Calculated properties

1. KCeVS4 (space group P21/m): r2SCAN+rVV10 Drude plasma energy ħΩ_p 0.59 eV, √⟨v_F²⟩ 1.00 ×10⁵ m/s, interconnect figure of merit ρλ 154 ×10⁻¹⁶ Ω m², smallest principal plasma frequency 0.31 eV, Drude plasma energy (maximum over directions) 0.74 eV, ρλ along the most favorable axis 98.7 ×10⁻¹⁶ Ω m²
2. Ni4RhCu4 (space group I4/mmm): r²SCAN Ni magnetic moment 0.63 Bohr magnetons, Rh magnetic moment 0.58 Bohr magnetons